Computed values

PET-OMat-S (machine-learned potential) predicts that As substituting for Te in Pd2MnTe4 [I41/amd] (1 in 16) has a substitutional energy of 0.45 eV.